DFT results

Ga2BAl3As6 (space group #157) was studied in WC (remark: doubtful: it includes the strain energy of another functional's geometry), where its energy of mixing from GaAlAs2 and BAlAs2 in the P3m1 structure equals -32.19 meV/atom.